DFT results

monoclinic LaTl₅Te₄ (space group C2/m) / TASK / theoretical VBM–CBM gap 1.9 eV